Sn on Si's site next to interstitial F in α-quartz SiO2 (P3221) (charge 0, spin 1/2, about C1 symmetry, nucleus: Si with 4 O at 1.59 to 1.68 Å, 1.68 Å from the atom with the most spin) was studied in r²SCAN on HSE06 geometries (remark: HSE06, which gave the structure, may spread the hole too far), where its integrated spin magnetization in the atom's Voronoi volume equals -0.004 electrons.
The C–In complex (C_i–In_Si) in Si (charge 0, spin 1/2, about Cs symmetry, nucleus: Si with 4 Si at 2.33 to 2.36 Å, 3.41 Å from the atom with the most spin, mean of 2 alike) was studied in r²SCAN on HSE06 geometries (remark: sensitive to the k-mesh), where its integrated spin magnetization in the atom's Voronoi volume equals 0.041 electrons.
The vacancy–F complex (V_O–F_O) in m-HfO2 (charge 0, spin 1/2, on the O site with 4 Hf at a mean 2.20 Å and the O site with 3 Hf at a mean 2.08 Å, about C1 symmetry, nucleus: Hf with 7 O at 2.04 to 2.27 Å, 3.57 Å from the atom with the most spin) was studied in r²SCAN on HSE06 geometries, where its integrated spin magnetization in the atom's Voronoi volume equals 0.009 electrons.
Within r²SCAN on HSE06 geometries, Ni on Si's site in 4H-SiC (P63mc) (4H polytype, charge -1, spin 3/2, on the hexagonal site of Si, about C3v symmetry, nucleus: Si with 4 C at 1.85 to 1.90 Å, 3.08 Å from the atom with the most spin, mean of 3 alike) is found to have an integrated spin magnetization in the atom's Voronoi volume of 0.015 electrons.
A missing O atom in ordered Hf0.5Zr0.5O2 (Pc) (polar orthorhombic phase, Hf and Zr in alternate (001) planes, charge -1, spin 1/2, on the O site with 2 Hf and 2 Zr at a mean 2.19 Å, about C1 symmetry, nucleus: Hf with 6 O at 2.05 to 2.21 Å, 3.26 Å from the atom with the most spin) was studied in DFT-HSE06, where its integrated spin magnetization in the atom's Voronoi volume equals 0.065 electrons, its p contribution to the site's PAW-sphere spin magnetisation equals 0.001 electrons and its atomic d spin population ρ_d (PAW sphere) equals 0.041 electrons.
O on N's site in Si2N2O (Cmc21) (charge 0, spin 1/2, about C1 symmetry, nucleus: Si with 1 O at 1.62 Å and 2 N at 1.75 Å, with the most spin) was studied in DFT-HSE06 (remark: this charge is never the stable one), where its integrated spin magnetization in the atom's Voronoi volume equals 0.627 electrons, its spin-up minus spin-down s occupation in the atom's PAW sphere equals 0.107 electrons, its p contribution to the site's PAW-sphere spin magnetisation equals 0.169 electrons and its atomic d spin population ρ_d (PAW sphere) equals 0.018 electrons.
A Fe dopant on a Sn site in rutile SnO2 (charge -1, spin 5/2, about D2h symmetry, nucleus: Sn with 6 O at 2.06 to 2.07 Å, 5.86 Å from the atom with the most spin, mean of 4 alike) was studied in r²SCAN on HSE06 geometries, where its integrated spin magnetization in the atom's Voronoi volume equals 0.000 electrons.
The Ga self-interstitial in indium gallium zinc oxide InGaZnO4 (P2/m) (Ga and Zn ordered in rows, charge +2, spin 1/2, about Cs symmetry, nucleus: O with 1 Zn at 2.04 Å and 3 In at 2.10 to 2.16 Å, 2.1 Å from the atom with the most spin, mean of 2 alike) was studied in r²SCAN on HSE06 geometries (remark: this charge is never the stable one), where its integrated spin magnetization in the atom's Voronoi volume equals 0.075 electrons.
Within r²SCAN on HSE06 geometries, Ti on C's site in C (Fd-3m) (charge -1, spin 1/2, about D2d symmetry, nucleus: C with 4 C at 1.54 to 1.56 Å, 2.95 Å from the atom with the most spin, mean of 8 alike) is found to have an integrated spin magnetization in the atom's Voronoi volume of 0.004 electrons.
The C–B complex (C_N–B_Si) in β-Si3N4 (charge +1, spin 1/2, on the N site with 3 Si at a mean 1.73 Å, about C1 symmetry, nucleus: Si with 3 N at 1.71 to 1.73 Å and 1 C at 1.88 Å, 1.88 Å from the atom with the most spin) was studied in DFT-HSE06, where its integrated spin magnetization in the atom's Voronoi volume equals 0.005 electrons, its spin-up minus spin-down s occupation in the atom's PAW sphere equals -0.003 electrons, its p contribution to the site's PAW-sphere spin magnetisation equals -0.005 electrons and its atomic d spin population ρ_d (PAW sphere) equals 0.005 electrons.
Within DD-PBE0 on HSE06 geometries, a C dopant on a La site in hexagonal La2O3 (P-3m1) (charge +3, spin 1, about C1 symmetry, nucleus: La with 7 O at 2.29 to 2.71 Å, 6.38 Å from the atom with the most spin) (remark: a lower, rearranged state exists; not fully relaxed) is found to have an integrated spin magnetization in the atom's Voronoi volume of 0.016 electrons.
Within DFT-HSE06, a missing P atom in gallium phosphide GaP (charge 0, spin 1/2, about Cs symmetry, nucleus: Ga with 3 P at 2.35 to 2.41 Å, with the most spin, mean of 2 alike) (remark: this charge is never the stable one) is found to have an integrated spin magnetization in the atom's Voronoi volume of 0.171 electrons, a spin-up minus spin-down s occupation in the atom's PAW sphere of 0.040 electrons, a p contribution to the site's PAW-sphere spin magnetisation of 0.078 electrons and an atomic d spin population ρ_d (PAW sphere) of 0.004 electrons.
Within DFT-HSE06, a Cu dopant on a Si site in zinc blende Si0.5Ge0.5 (F-43m) (an ordered alloy, charge -2, spin 1/2, about Cs symmetry, nucleus: Ge with 1 Cu at 2.32 Å and 3 Si at 2.37 to 2.42 Å, 3.72 Å from the atom with the most spin, mean of 2 alike) is found to have an integrated spin magnetization in the atom's Voronoi volume of 0.061 electrons, a spin-up minus spin-down s occupation in the atom's PAW sphere of 0.008 electrons, a p contribution to the site's PAW-sphere spin magnetisation of 0.029 electrons and an atomic d spin population ρ_d (PAW sphere) of 0.002 electrons.